At the r2SCAN+U+rVV10 shifted to the HSE06 gap level, NH4FeCl3 (space group P1) shows an onset of direct absorption at 1 per μm of 3.87 eV, a calculated onset above band gap of 0.38 eV, an onset of direct absorption at 10 per μm of 5.45 eV, a direct absorption at 589 nm of 0.00 per μm and an efficiency of an ideal solar cell 0.5 μm thick by direct absorption of 0.2 %.
According to r2SCAN shifted to the HSE06 gap, Rb2Hf6O13 (space group C2/m) has an onset of direct absorption at 1 per μm of 6.49 eV, a calculated onset above band gap of 0.34 eV, an onset of direct absorption at 10 per μm of 6.77 eV, a direct absorption at 589 nm of 0.00 per μm and an efficiency of an ideal solar cell 0.5 μm thick by direct absorption of 0.0 %.
According to r2SCAN shifted to the HSE06 gap, KSr2IrH8 (space group P-3m1) has an onset of direct absorption at 1 per μm of 3.98 eV, a calculated onset above band gap of 1.10 eV, an onset of direct absorption at 10 per μm of 4.01 eV, a direct absorption at 589 nm of 0.00 per μm and an efficiency of an ideal solar cell 0.5 μm thick by direct absorption of 0.0 %.
According to r2SCAN+U shifted to the HSE06 gap, MgInCrO4 (space group P4122) has an onset of direct absorption at 1 per μm of 4.84 eV, a calculated onset above band gap of 0.71 eV, an onset of direct absorption at 10 per μm of 5.77 eV, a direct absorption at 589 nm of 0.00 per μm and an efficiency of an ideal solar cell 0.5 μm thick by direct absorption of 0.0 %.
According to r2SCAN+U shifted to the HSE06 gap, TlUCl5 (space group C2/c) has an onset of direct absorption at 1 per μm of 4.24 eV, a calculated onset above band gap of 0.91 eV, an onset of direct absorption at 10 per μm of 4.61 eV, a direct absorption at 589 nm of 0.00 per μm and an efficiency of an ideal solar cell 0.5 μm thick by direct absorption of 0.1 %.
At the r2SCAN shifted to the HSE06 gap level, RbPu(AsO4)2 (space group P-1) shows an onset of direct absorption at 1 per μm of 3.01 eV, a calculated onset above band gap of 0.32 eV, an onset of direct absorption at 10 per μm of 3.68 eV, a direct absorption at 589 nm of 0.00 per μm and an efficiency of an ideal solar cell 0.5 μm thick by direct absorption of 4.4 %.
According to r2SCAN+rVV10 shifted to the HSE06 gap, PrNdCl6 (space group P-6) (remark: 4f levels left out) has an onset of direct absorption at 1 per μm of 5.95 eV, a calculated onset above band gap of 0.32 eV, an onset of direct absorption at 10 per μm of 6.21 eV, a direct absorption at 589 nm of 0.00 per μm and an efficiency of an ideal solar cell 0.5 μm thick by direct absorption of 0.0 %.
At the r2SCAN shifted to the HSE06 gap level, Li2HP3O9 (space group P1) shows an onset of direct absorption at 1 per μm of 8.58 eV, a calculated onset above band gap of 0.74 eV, an onset of direct absorption at 10 per μm of 9.31 eV, a direct absorption at 589 nm of 0.00 per μm and an efficiency of an ideal solar cell 0.5 μm thick by direct absorption of 0.0 %.
At the r2SCAN shifted to the HSE06 gap level, ScInF6 (space group R-3) shows an onset of direct absorption at 1 per μm of 8.70 eV, a calculated onset above band gap of 0.33 eV, an onset of direct absorption at 10 per μm of 8.94 eV, a direct absorption at 589 nm of 0.00 per μm and an efficiency of an ideal solar cell 0.5 μm thick by direct absorption of 0.0 %.
According to r2SCAN+rVV10 shifted to the HSE06 gap, GdSeBr (space group Pmmn) has an onset of direct absorption at 1 per μm of 3.36 eV, a calculated onset above band gap of 0.09 eV, an onset of direct absorption at 10 per μm of 3.58 eV, a direct absorption at 589 nm of 0.00 per μm and an efficiency of an ideal solar cell 0.5 μm thick by direct absorption of 1.9 %.
At the r2SCAN+rVV10 shifted to the HSE06 gap level, C13H14Cl2N2O2RuS (space group P-1) shows an onset of direct absorption at 1 per μm of 3.49 eV, a calculated onset above band gap of 0.18 eV, an onset of direct absorption at 10 per μm of 3.96 eV, a direct absorption at 589 nm of 0.00 per μm and an efficiency of an ideal solar cell 0.5 μm thick by direct absorption of 0.8 %.
According to r2SCAN shifted to the HSE06 gap, NaLiTi3O7 (space group Fmmm) has an onset of direct absorption at 1 per μm of 4.57 eV, a calculated onset above band gap of 0.27 eV, an onset of direct absorption at 10 per μm of 4.80 eV, a direct absorption at 589 nm of 0.00 per μm and an efficiency of an ideal solar cell 0.5 μm thick by direct absorption of 0.0 %.
At the r2SCAN+U+rVV10 shifted to the HSE06 gap level, Rb2VCl5 (space group Fmm2) shows an onset of direct absorption at 1 per μm of 3.49 eV, a calculated onset above band gap of 0.47 eV, an onset of direct absorption at 10 per μm of 4.92 eV, a direct absorption at 589 nm of 0.00 per μm and an efficiency of an ideal solar cell 0.5 μm thick by direct absorption of 0.7 %.
At the r2SCAN+rVV10 shifted to the HSE06 gap level, C16H15ClN2OS (space group P-1) shows an onset of direct absorption at 1 per μm of 3.66 eV, a calculated onset above band gap of 0.23 eV, an onset of direct absorption at 10 per μm of 3.89 eV, a direct absorption at 589 nm of 0.00 per μm and an efficiency of an ideal solar cell 0.5 μm thick by direct absorption of 0.7 %.
According to r2SCAN+U shifted to the HSE06 gap, K2Mn(SeO4)2·2H2O (space group P-1) has an onset of direct absorption at 1 per μm of 4.92 eV, a calculated onset above band gap of 0.70 eV, an onset of direct absorption at 10 per μm of 5.43 eV, a direct absorption at 589 nm of 0.00 per μm and an efficiency of an ideal solar cell 0.5 μm thick by direct absorption of 0.0 %.
According to r2SCAN shifted to the HSE06 gap, GeSiS4 (space group I-4) has an onset of direct absorption at 1 per μm of 3.90 eV, a calculated onset above band gap of 0.32 eV, an onset of direct absorption at 10 per μm of 4.10 eV, a direct absorption at 589 nm of 0.00 per μm and an efficiency of an ideal solar cell 0.5 μm thick by direct absorption of 0.1 %.